Q: What does DFT (r2SCAN) give for ZnO (hexagonal, P63mc) with 6.25% H occupancy on the O site (2.6×10²¹ cm⁻³) (neutral dopants in a periodic supercell, lattice constants fixed at the undoped r2SCAN values, 3m site symmetry, without SOC) (remark: not checked against measurements; another form is close in energy, and other methods may prefer it; the Fermi level is uncertain)?
A: The Fermi level position above the CBM is 1.122 eV.

Q: What does ωB97M-V with measured sublimation enthalpies give for the reaction RuCp2(g) + CH3CH(CH3)OH(g) → Ru(s) + 2 CpH(g) + CH3C(CH2)OH(g) (remark: this method missed its lab check)?
A: The enthalpy change of the reaction at 298 K is 1.23 eV.

Task: estimate the transition-state theory on ωB97M-V//r²SCAN+rVV10 result for pyridine adsorbed on amorphous TiO2 film surface with an areal OH density of 4.1/nm² (cell footprint 1.46 nm²) (remark: not checked against measurements; one patch of a glass that a learned potential made).
Answer: Arrhenius activation energy for molecular desorption (250 °C) 1.27 eV, log10 of the rate coefficient for molecular desorption in s⁻¹ at 150 °C 1.9, log10 of the rate coefficient for molecular desorption in s⁻¹ at 250 °C 4.8, log10 of the rate coefficient for molecular desorption in s⁻¹ at 350 °C 6.8 and log10 of the rate coefficient for molecular desorption in s⁻¹ at 450 °C 8.2

Q: What does HSE06 ΔSCF on r²SCAN+rVV10 geometries give for a Cl atom (bonded to Si, and to Al of the surface; one of 2 alike) of intact adsorbed SiH2Cl2 on clean AlN(10-10) (coverage 1.08 × 10¹⁴ cm⁻²) (remark: its lab check passed, but had no case like this; at best metastable, as a reacted form is lower)?
A: The binding energy E_b of the chlorine 2p3/2 level with respect to the vacuum level of the surface without adsorbates (calibrated to one measured line) is 206.47 eV.

Task: estimate the PBEsol on HSE06 geometries result for a Ge_Zr center in monoclinic zirconia [P21/c] (charge +1, spin 1/2, about C1 symmetry, nucleus: O with 1 Ge at 1.92 Å and 3 Zr at 2.26 to 2.79 Å, 2.47 Å from the atom with the most spin).
Answer: ¹⁷O hyperfine coupling (A_xx + A_yy + A_zz)/3 -11.0 MHz, oxygen-17 anisotropic hyperfine constant b, defined by A∥ = a + 2b -19.6 MHz, e²qQ/h for ¹⁷O -4.10 MHz and spin-up minus spin-down electron count in the atom's Voronoi cell 0.127 electrons

Task: estimate the r²SCAN+rVV10 result for a cluster of 5 Co atoms on a WS2 monolayer (lowest in energy among the heaped or upright isomers).
Answer: shortest Co-Co bond length in the cluster 2.30 Å, d_min to surface S 2.07 Å, net atomic charge summed over the cluster, Bader method 1.24 e, Hirshfeld net spin population N↑ − N↓ of the cluster 7.5 Bohr magnetons and adhesion energy relative to the free cluster frozen in its supported geometry (positive = bound) 3.94 eV

Q: What does optB88-vdW//r²SCAN+rVV10 give for the reaction [C5H15N2Si]* + Ru(tmm)(CO)3 → [C5H15N2Si]Ru(tmm)(CO)2* + CO (Ru(tmm)(CO)3 = tricarbonyl(trimethylenemethane)ruthenium) at a full inhibitor layer of tris(dimethylamino)(methyl)silane (bound by SiMe(NMe2)3 + H* → SiC5H15N2* + C2H7N; 1.4 per nm²) on amorphous SiO2 with 4.1 OH per nm² (1.45 nm² cell) (remark: not checked against measurements; one patch of a glass that a learned potential made; the slab has a lower form)?
A: The reaction energy with the products still adsorbed, referenced to the separated reactants is 0.36 eV and the ΔE_r for non-interacting reactants going to non-interacting products is 0.66 eV.

Task: estimate the DFT-PBEsol result for the band of the wag of BH2 bonded to two Si (mixed with the antisymmetric Si-B stretch of BH2 bonded to two Si; bend of SiH bonded to B and two Si; one mode per cell) at the reacting site after the step BH3(g) + H* → BH2* + H2(g) (at a surface Si atom) on H-covered Si(001)-2×1 (2.4 nm² cell) (remark: the product may have lower forms).
Answer: band position (harmonic approximation) 746 cm-1

Task: estimate the RPBE result for khatyrkite (copper dialuminide).
Answer: percentage deviation of the relaxed volume from the rev-vdW-DF2 result 3.0 %

Q: What does DFT (LDA) give for LaScO3 (perovskite) (epitaxial (111) film, 0% in-plane biaxial strain, P21/c symmetry, axes a_pc ≤ b_pc ≤ c_pc) (remark: the same calculation in r2SCAN+rVV10 missed its lab check; functionals give different space groups; r2SCAN+rVV10 missed a lab check of how strain shifts anatase's soft mode)?
A: The soft-mode frequency (E ∥ a) is 139 cm-1, the soft TO mode frequency for E ∥ b is 160 cm-1, the ω_soft (E ∥ c) is 160 cm-1, the ratio of the soft-mode dielectric strength to the ionic permittivity along a is 0.60, the soft-mode dielectric strength normalised to the sum over all polar phonons (E ∥ b) is 0.29 and the relative contribution of the soft mode to the lattice dielectric constant along c is 0.29.

Task: estimate the r²SCAN+rVV10 result for the removal of one surface atom as GaF3(g) on rearranged, otherwise clean β-Ga2O3(010) slab with HF adsorbed at an areal density of 7.3 nm⁻² (simulation cell with a 1.37 nm² cross-section parallel to the surface) (remark: not checked against measurements; a rebuilt layer, which a real surface needn't reach; an upper bound).
Answer: energy required for removal at the least strongly held site found, any ligands being taken from the surface 4.51 eV

Q: What does transition-state theory on rev-vdW-DF2//r²SCAN+rVV10 give for the reaction [C4H9S]* + AlMe3 → Me* + [C4H9S]AlMe2 (AlMe3 = trimethylaluminium) at a full inhibitor layer of butanethiol (bound by BuSH → C4H9S* + ½ H2; 6.1 per nm²), less one molecule per cell, on clean Cu(111) (A = 1.48 nm², P = 10 Pa) (remark: not checked against measurements; with estimated vibrations)?
A: The log10(net TOF / s⁻¹) at 150 °C, without competing reactions is -11.2, the log10(net TOF / s⁻¹) at 250 °C, without competing reactions is -9.1 and the log10(net TOF / s⁻¹) at 350 °C, without competing reactions is -7.6.

Q: What does CCSD(T)//ωB97X-D3(BJ) give for the gas-phase dissociative electron attachment e⁻ + HfCpH3 → HfH3⁻ + Cp (remark: not checked against measurements; a ground state's spin is unsure; spin-contaminated)?
A: The reaction threshold energy from thermochemistry at 0 K is 4.39 eV.

Task: estimate the RPBE + defect scattering theory result for a Fe_Si center in nickel monosilicide [Pnma] (remark: not checked against measurements; the functionals differ widely).
Answer: direction-averaged residual resistivity per atomic percent in the dilute limit 15.7 μΩ cm per at.%

Q: What does scalar-relativistic r²SCAN give for the isolated neutral Be–Ge diatomic system (lowest electronic state found, positive when Ge carries the partial positive charge)?
A: The μ(R = 0.1 Å) is -0.56 D, the μ(R = 0.125 Å) is -0.31 D, the μ(R = 0.15 Å) is -0.20 D, the μ(R = 0.2 Å) is -0.30 D, the μ(R = 0.25 Å) is -0.52 D and the μ(R = 0.3 Å) is -0.75 D.

Task: estimate the PBEsol with a finer k-mesh on r²SCAN+rVV10 geometries result for the Al(111)/wz-Al0.67Sc0.33N(0001)/Al(111) heterostructure under short-circuit conditions (8 cation planes thick, ordered alloy with zigzag chains of the rarer cation, fcc Al strained to fit the film, abrupt single-domain model, with 1 N removed and 1 O added for each outermost cation at its top interface, polarized away from the top interface) (remark: the same calculation in HSE06 missed its lab check).
Answer: n-type SBH (polarization away from the interface) 0.41 eV, n-type SBH (polarization into the interface) 0.87 eV, hole Schottky barrier height with polarization pointing away from the interface 2.50 eV and hole barrier Φ_h at the interface with positive bound polarization charge 2.04 eV

Q: What does DFT (r2SCAN) give for an O atom (bonded to 2 In and 2 Zn; 2.82 Å from the defect) at interstitial H (charge -1; as a hydroxyl; nearest metals Ga at 2.4 Å, Zn at 2.5 Å, Zn at 2.5 Å, In at 2.5 Å and Zn at 2.6 Å) in amorphous In-Ga-Zn oxide (In:Ga:Zn = 2:1:3) (remark: not checked against measurements; a learned potential made the glass; it may ionize in a larger cell; metals trap two of the electrons, and in HSE06 such forms are almost never as stable as charge +1; includes a lasting rearrangement of the glass; without the cell's charged background, about 0.2 eV higher per unit of positive charge; with the core hole its sign may differ)?
A: The initial-state O 1s core-level shift (CLS) from the mean O binding energy in the defect-free film is -0.36 eV and the initial-state ΔBE(O 1s) vs. the same atom without the defect is -0.33 eV.

Task: estimate the LAK on r²SCAN geometries result for a Zn atom (neighbours O at 1.94, 1.99, 2.02 and 2.07 Å; H at 1.67 Å; nearest metal Ga at 2.91 Å; 1.67 Å from the defect) at interstitial H (charge 0; as H on metal; nearest metals Zn at 1.7 Å, Zn at 1.7 Å, Ga at 3.0 Å, Zn at 3.3 Å and In at 3.4 Å) in low-density a-InGaZnO4 model with ρ = 5.53 g·cm⁻³ (remark: a learned potential made the glass; the structure isn't a minimum in HSE06; this form is never the stable one in HSE06).
Answer: s-like net spin within the atom's PAW radius -0.001 electrons, p-orbital spin population in the atom's PAW sphere 0.009 electrons and d component of the site-projected spin magnetisation (PAW sphere) 0.081 electrons

Task: estimate the PBEsol + Boltzmann transport with a constant mean free path result for Heusler Ni2ScAl (r2SCAN-relaxed structure) (remark: not checked against measurements).
Answer: transverse ordinary magnetoresistance Δρ/ρ_0 (three-axis mean, B × mean free path = 100 T·nm) 0.83 %, transverse ordinary magnetoresistance Δρ/ρ_0 (three-axis mean, B × mean free path = 1000 T·nm) 26 %, longitudinal orbital magnetoresistance Δρ/ρ at Bℓ = 100 T nm, averaged over three axes 0.23 % and longitudinal orbital magnetoresistance Δρ/ρ at Bℓ = 1000 T nm, averaged over three axes 4.8 %

Task: estimate the DFT (r2SCAN) result for Ni3Pb2S2 [R-3m].
Answer: a-axis length of the hexagonal cell 5.634 Å and c (hexagonal axes) 13.583 Å

Task: estimate the r²SCAN-D4/SMD//B3LYP-D4 with no outer waters result for the aqueous conversion of [MnCl3(H2O)2]⁻ (trigonal bipyramidal, sextet) to [MnCl3(H2O)]⁻ (tetrahedral, sextet) (reaction balanced with liquid water) (remark: not checked against measurements).
Answer: ΔG° at 25 °C -4.6 kJ/mol

Q: What does r²SCAN+rVV10 give for the band of the bend of OH bonded to three In (the higher in wavenumber of 2 such; 3 modes per cell) on In2O3(111) (bixbyite, hydroxylated, 3.4 bridging OH/nm²) (cell covering 1.8 square nanometres) (remark: such values missed their lab check in r2SCAN+rVV10)?
A: The lowest harmonic frequency in the band is 642 cm-1 and the harmonic wavenumber of the highest mode in the band is 678 cm-1.

Q: What does transition-state theory on optB88-vdW//r²SCAN+rVV10 give for the reaction Mo(NMe2)4 → C8H23MoN4* + H* (by C-H scission; Mo(NMe2)4 = tetrakis(dimethylamido)molybdenum) at a full inhibitor layer of butanethiol (bound by BuSH → C4H9* + S* + ½ H2; 2.7 per nm²) on clean W(110) (A = 1.48 nm², P = 10 Pa) (remark: not checked against measurements; with estimated vibrations)?
A: The Arrhenius activation energy of the reaction from the adsorbed state at 250 °C is 1.00 eV, the log10 k_fwd (k_fwd in s⁻¹, adsorbed reactant) at 250 °C is -1.0, the log10 of the reverse rate constant in s⁻¹ at 250 °C is 5.4 and the log10 of the probability of reaction per gas-surface collision at 250 °C is -9.4.

Q: What does CCSD(T)//ωB97X-D3(BJ) give for the gas-phase ion-pair formation e⁻ + GeMeF3 → GeMeF2⁺ + F⁻ + e⁻ (remark: not checked against measurements)?
A: The reaction threshold energy from thermochemistry at 0 K is 10.54 eV.